Computed values

SrCuBi (space group P6_3/mmc), electrons by r2SCAN with spin–orbit coupling (remark: The undoped crystal's own electrons and holes change the coefficient by 10 μV/K or more up to 10²⁰ per cm³ at 300 K, up to 10²¹ at 600 K and up to 10²¹ at 900 K, and the second set's often at heavier doping and lower temperature too. Those values hang on the overlap, and on giving electrons and holes the same relaxation time. r2SCAN can close a real gap) → maximum power factor divided by relaxation time at 300 K with a Seebeck coefficient magnitude of at least 100 μV/K 18 ×10¹⁰ W/(m K² s)